Computed values

## pristine Si(100) in the p(2×2) buckled-dimer reconstruction after an uptake of 5.1 Cl atoms nm⁻², recoil ejection of Cl from the surface, Cl recoil perpendicular to and away from the surface, outermost site, 1 Cl–Si surface bond, cell area 1.18 nm², 0 K
r²SCAN molecular dynamics results
remark: this method missed its lab check on differences between elements' cohesive energies
recoil energy threshold: 5.10 eV
threshold recoil energy normalized to the frozen-atom removal energy: 1.25

## Al(CH3CH(CH2)CH3)F adspecies on (110)-oriented CoAl ending in a mixed Al/Co layer
RPBE//rev-vdW-DF2 results
remark: the same calculation in rev-vdW-DF2 missed its lab check
reaction energy to form it from solid aluminum and gaseous CH4, HF and H2: 0.88 eV

## rhombohedral Sb2Te3 in R-3m, interstitial Cu, with the pure elements as reservoirs
rev-vdW-DF2 with HSE06 band edges results
remark: an unsure finite-size correction; a lower state may be missing; not checked against measurements
ΔHf (EF = E_VBM + Eg/2): 0.74 eV
defect charge state q (EF at midgap): 1 e

## [B(OH)4]⁻ + HF → [BF(OH)3]⁻ + H2O (in water), purely implicit solvation in pure water, undissociated molecules at 1 M
DLPNO-CCSD(T)/CBS//B3LYP-D4 plus ωB97M-V/SMD solvation results
remark: ωB97M-V favors borates' fluorination far too much, to judge by measurements; the continuum hydrates HF too weakly
G(products) − G(reactants) at 25 °C: -54.9 kJ/mol

## bare Mo(110) versus amorphous SiO2 with 4.1 OH per nm², initial uptake of (1-ethyl-1,4-cyclohexadiene)(ethylbenzene)ruthenium with no inhibitor, precursor at 10 Pa
transition-state theory on optB88-vdW//r²SCAN+rVV10 (no better than guessing on published processes) results
remark: r2SCAN+rVV10 missed its lab check on sticking probabilities; first steps on ideal surfaces, not a film's selectivity; one patch of a glass that a learned potential made; the reference surface relaxed to a lower form; the slab has a lower form; this approach missed its lab check on selectivity; uptake on Mo(110) may be too high; uptake on SiO2 is rough
log10 of the Mo(110)/SiO2 uptake rate ratio at 150 °C: 0.9

## (101)-oriented alpha-cristobalite SiO2 with 4.9 Q3 Si-OH surface sites per nm², band of the bend of CH bonded to two C and Hf (mixed with the C-C stretch of CH bonded to two C and Hf; the 3rd highest in wavenumber of 5 such; 2 modes per cell) at the reacting site after the step O-H* + Hf(MeCp)2Me(OMe) → O-Hf(MeCp)2(OMe)* + CH4, 1.6 nm² per periodic cell
r²SCAN+rVV10 results
remark: not checked against measurements; the product may have lower forms
infrared band strength per cell for out-of-plane polarisation: 3.4 km/mol

## non-crystalline Si3N4 with 4.3 surface NH2 and 4.3 surface NH per square nanometer, (cyclopentadienyl)tris(dimethylamido)hafnium adsorbed on a full inhibitor layer of CF3COOH (bound by CF3COOH + NH2* → C2O2F3* + NH3; 3.4 per nm²), less one molecule per cell,, in-plane cell area 1.16 nm²
transition-state theory on r²SCAN+rVV10 results
remark: not checked against measurements; one patch of a glass that a learned potential made; the slab has a lower form; with estimated vibrations
activation energy for molecular desorption from the Arrhenius equation at 250 °C: 0.92 eV
log10 of the pre-exponential for desorption of the adsorbed molecule without reaction, in s⁻¹, at 250 °C: 19.1
log10 of the rate constant for non-dissociative desorption in s⁻¹ at 150 °C: 8.1
log10 of the rate constant for non-dissociative desorption in s⁻¹ at 250 °C: 10.3
log10 of the rate constant for non-dissociative desorption in s⁻¹ at 350 °C: 11.7

## hydroxylated monoclinic HfO2(-111) surface (2.3 terminal OH/nm², 2.3 bridging OH/nm²), N atom (bonded to 2 C, and to Hf of the surface) of intact adsorbed pyridine, surface coverage 0.76 nm⁻²
PBEsol ΔSCF on r²SCAN+rVV10 geometries results
remark: its lab check passed, but had no case like this
N 1s binding energy (referenced to the vacuum level of the adsorbate-free surface, calibrated to one measured line): 405.18 eV

## gaseous Si(OH)4⁺, doublet, cation of: tetrahydroxysilane
ωB97X-D3(BJ) results
zero-point energy: 1.542 eV

## the aqueous cleavage of the Si-O bond of Si(OH)3-OSiH3 (a cluster model of SiO2) by F⁻ with NH4⁺, 3 further explicit waters, etchant at 1 mol/L, its parts already together, associative path
PBE0-D3(BJ)/SMD//B3LYP-D4 results
remark: this method missed its lab check
Gibbs free energy of activation ΔG‡ at 25 °C for the greatest climb from the reactants or any previously reached minimum: 60.4 kJ/mol
log10 of the Eyring rate constant per bond (s⁻¹) at 25 °C and 1 M preassociated etchant: 2.2

## thermal ALD of NiSi on Ni/Si-terminated NiSi(111) from Ni(iPr-amd)2, then SiH4, then H2, doses: 10 Pa for 2 s then 100 Pa for 10 s then 100 Pa for 10 s, with 5 s purges, iPr-amd: N,N'-diisopropylacetamidinate
a mean-field microkinetic model on rev-vdW-DF2 (worse than guessing on published processes) results
remark: this model missed its lab check; growth from the precursor alone may be false; the precursor already loosens a ligand as it lands; the model has no sink for the precursor's carbon, so any that stays limits growth; no growth of NiSi, with solid SiC favoured; that may be false, as this functional puts deposition too far uphill
net Ni loading per cycle at T = 200 °C: 0.00 atoms/nm²
net Si loading per cycle at T = 200 °C: 0.00 atoms/nm²
net Ni loading per cycle at T = 300 °C: 0.035 atoms/nm²
net Si loading per cycle at T = 300 °C: 0.069 atoms/nm²

## the Σ61 (650)[001] symmetric tilt grain boundary in fcc Al
DFT (PBEsol) results
remark: the same calculation in r2SCAN missed its lab check
specific grain boundary energy: 0.349 J/m2

## thermal ALD of RhAl on Al/Rh-terminated RhAl(110) from Rh(CH2CHCH2)3, then AlCl3, then H2, doses: 10 Pa for 2 s then 100 Pa for 10 s then 100 Pa for 10 s, with 5 s purges
a mean-field microkinetic model on r²SCAN+rVV10//rev-vdW-DF2 (worse than guessing on published processes) results
remark: this model missed its lab check; the model has no sink for the precursor's carbon, so any that stays limits growth; self-limited growth, off the film's composition; not yet steady
net Al loading per cycle at T = 100 °C: 0.00 atoms/nm²
net Rh loading per cycle at T = 100 °C: 0.20 atoms/nm²

## adsorbed CO2 on Ir(111) with preadsorbed O at 9.7 atoms/nm², slab cell with a surface area of 1.03 nm²
rev-vdW-DF2 results
remark: the search may have missed a lower arrangement of the layer
intra-adsorbate O–C bond length: 1.17 Å

## clean ruthenium (0001) surface, reaction [C4H9S]* + AlCl3 → Cl* + [C4H9S]AlCl2* at a full inhibitor layer of butanethiol (bound by BuSH → C4H9S* + ½ H2; 5.7 per nm²), less one molecule per cell,, at a gas pressure of 10 Pa, in a 1.57 nm² simulation cell
transition-state theory on optB88-vdW//r²SCAN+rVV10 results
remark: not checked against measurements; a higher saddle may lie on the way; an unconfirmed saddle; the product can fall back, so it assumes a further step that takes 1 s; the separated products may be too high; with estimated vibrations
log10 of the net rate per site in s⁻¹ at 150 °C, ignoring competing reactions: -7.5
log10 of the net rate per site in s⁻¹ at 250 °C, ignoring competing reactions: -6.1
log10 of the net rate per site in s⁻¹ at 350 °C, ignoring competing reactions: -5.1

## wurtzite GaN(0001) thin-film capacitor with its top and bottom Pt(111) electrodes shorted together, single-domain film of 8 cation layers, abrupt interfaces, fcc-Pt coherently strained to the film
PBEsol on r²SCAN+rVV10 geometries results
remark: the same calculation in r2SCAN+rVV10 missed its lab check; includes any change in the interface's bonding
ferroelectric modulation of the electron barrier height (polarisation away from minus towards the electrode): -0.08 eV

## wurtzite AlN in P63mc, P on Al's site, in its lowest form at each charge
r2SCAN meta-GGA results
remark: not checked against measurements
lowest principal elastic dipole moment at charge 0 (positive sign: defect expands the lattice): -0.5 eV
intermediate eigenvalue of the elastic dipole tensor in charge state 0 (positive for lattice expansion): -0.5 eV
largest principal value of the elastic dipole tensor in charge state 0 (positive for lattice expansion): 14.4 eV

## N on O's site in amorphous In-Ga-Zn oxide (In:Ga:Zn = 1:3:2), at an O site originally bonded to Ga at 1.84 Å, Zn at 1.89 Å, In at 2.16 Å
HISS results
remark: a learned potential made the glass; not checked against measurements, and a related check on crystals missed; a single hole may be bound too weakly; one site in one model; may include the glass's own relaxation
donor ionization energy (1+/0): 2.16 eV
acceptor level (0/1−) below Ec: 0.94 eV
donor level (1+/0) above Ev: 1.54 eV
acceptor ionization energy (0/1−): 2.76 eV

## SiCl2(ads) → SiCl(ads) + Cl(ads) on Mo(110) at a Si precoverage of 14.3 nm⁻², slab cell with a surface area of 1.12 nm²
rev-vdW-DF2 results
breaking Si-Cl bond distance at the TS: 2.45 Å
magnitude of the TS imaginary frequency with the slab atoms held fixed: 134 cm-1
net Bader charge of the adsorbate at the transition state: -0.32 e
ΔE_ZPE‡ for the forward reaction: -0.02 eV

## gas-phase reaction SnMeF3 → SnF3 + Me
CCSD(T)//PBE0-D3(BJ) results
ΔH_diss(298 K) of the bond: 306.4 kJ/mol

## adsorbate-free Rh(111), surface Rh atom (bonded to H and 9 Rh, and to C of the adsorbate; level with the adsorbate-free surface's top heavy atom) beside intact adsorbed MgCp2, surface coverage 1.01 nm⁻²
r²SCAN+rVV10 results
remark: partly dissociated, with a bond stretched by over 18%; at best metastable, as a reacted form is lower
r(Rh-H): 1.93 Å
Rh-Rh bond length (min): 2.64 Å
largest bond length d(Rh–Rh): 2.75 Å
Rh–C bond length to the adsorbate: 2.21 Å

## gas-phase dissociative electron attachment e⁻ + ZrCl3(dmp) → ZrCl2(dmp)⁻ + Cl, dmp: 3-dimethylaminopropyl
r²SCAN-D4//ωB97X-D3(BJ) results
remark: not checked against measurements
thermochemical threshold at 0 K: 4.56 eV

## cubic Au in Fm-3m, isolated 1.91 nm thick (111) slab, 8-layer slab
r2SCAN meta-GGA results
remark: this method missed its lab check on elements' work functions
electron work function: 5.17 eV

## B11 AgZr in P4/nmm, cell and coordinates from the r²SCAN meta-GGA
LAK results
resistivity–mean free path product for transport along a, constant-λ approximation: 12.4 ×10⁻¹⁶ Ω m²
product of bulk resistivity and electron mean free path for current along c, with constant mean free path: 16.9 ×10⁻¹⁶ Ω m²
ρ×λ figure of merit (constant mean free path, from the isotropic average of the conductivity tensor): 13.6 ×10⁻¹⁶ Ω m²

## CH2N(C)CHC(ads) → CH2NC(ads) + CHC(ads) on δ-Ni2Si(100) with Ni termination, axes b < a < c
harmonic transition-state theory on RPBE//rev-vdW-DF2 results
200 °C forward rate constant, log10(k/s⁻¹): 4.9
300 °C forward rate constant, log10(k/s⁻¹): 6.4
400 °C forward rate constant, log10(k/s⁻¹): 7.4
log10(k_rev/s⁻¹) at 300 °C, per site at unit coverages: -3.8

## ZrCl4 on anatase TiO2(101) with a fluorinated surface of 5.2 terminal F and 5.2 bridging F per nm², undissociated, 0.86 molecules/nm²
ωB97M-V//r²SCAN+rVV10 results
remark: not checked against measurements
adsorbate binding energy Eb (more negative = stronger binding): -0.58 eV

## Ge-terminated Si(001)-(2×1), clean apart from the reaction site, with Ge as the top atomic layer, reaction BH2* → BH* + H* (decomposition of an adsorbed fragment; the group's H moves to a surface Ge atom that is three or more bonds from its site, and its B atom bonds to a surface Ge atom that is bonded to its site) at the two atoms of one dimer (Ge-BH2 and Ge-H), in-plane supercell area 2.36 nm²
transition-state theory on rev-vdW-DF2//r²SCAN+rVV10 results
remark: r2SCAN+rVV10 missed its lab check on barriers; the surface rearranged as it relaxed
log10[k(400 °C)/s⁻¹]: 1.6
log10[k(600 °C)/s⁻¹]: 4.2
log10[k(800 °C)/s⁻¹]: 5.9
log10[k(1000 °C)/s⁻¹]: 7.0

## hexagonal Hf3Al3C5 (hafnium aluminum carbide) in P6_3/mmc, cell and coordinates from the r²SCAN meta-GGA
LAK results
ballistic conductance per unit area across the (0001) plane: 0.0322 ×10¹⁵ S/m²
ballistic conductance per unit area across the (10-10) plane: 0.287 ×10¹⁵ S/m²
ballistic conductance per unit area across the (11-20) plane: 0.286 ×10¹⁵ S/m²
ballistic conductance per unit area across the (10-11) plane: 0.285 ×10¹⁵ S/m²

## polar orthorhombic (Pca21) ZrO2 with Ta on 12.5% of the cation sites and N on 6.25% of the anion sites, fully relaxed at zero stress, one Zr28Ta4O60N4 special quasirandom structure, uniform switching path that exchanges the polar and spacer layers
r²SCAN+rVV10 results
mean anion displacement between the two polarization states, relative to the cations: 0.570 Å
effective charge of an anion over its travel: -2.04 e

## InGaZnO4 in the amorphous phase, H atom (neighbours Ga at 1.63 Å (which has 4 O), In at 2.24 Å (5 O); nearest O at 2.49 and 2.52 Å) at an O vacancy holding one H (charge -1; as H on metal; the missing O was bonded to 2 Ga and 1 Zn; nearest metals In at 2.0 Å, In at 2.1 Å, In at 2.4 Å, Ga at 2.8 Å and Ga at 3.5 Å)
HSE06 on r²SCAN geometries results
remark: such values missed their lab check, which had only other elements; a learned potential made the glass; it may ionize in a larger cell; metals trap two of the electrons, and in HSE06 such forms are almost never as stable as charge +1
²H quadrupole coupling C_Q (eQV_zz/h): 0.049 MHz
η (EFG): 0.26

## SiHF_ads → SiH_ads + F_ads on silicon-terminated TiSi2(111) with the C54 structure
rev-vdW-DF2 results
remark: this method missed its lab check; the surface itself rearranges
reaction barrier measured from the adsorbed reactant: 0.77 eV

## 4H-CSi in P6_3mc, vanadium atom occupying a Si lattice site, Wyckoff 2a site with 4 C neighbours, mean distance 1.88 Å, chemical potentials set to the elemental phases
rev-vdW-DF2 with HSE06 band edges results
remark: not checked against measurements
ΔHf (EF = E_VBM + Eg/2): 2.35 eV
defect charge state q (EF at midgap): 1 e